Simulation summary

When the Ni-decorated Σ13 [001](320) symmetrical tilt boundary in fcc copper (1.45 solute atoms/nm²) is calculated with RPBE (remark: the same calculation in r2SCAN missed its lab check; the solute's site lies off the boundary plane), the minimum segregation energy over all sites, relative to the most stable bulk Cu site (negative if bound) is 0.00 eV.

We ran r2SCAN meta-GGA on Hf migration along the N-terminated Cu(111)/TiN(111) coincidence interface (periodic interface cell with 4:3 surface cells, 30° between the lattices, TiN strain -2.4% × -2.4%) (remark: this method missed its lab check; an idealized interface) and found that its segregation energy from the energetically most favorable site in bulk copper (negative if exothermic) is -2.79 eV.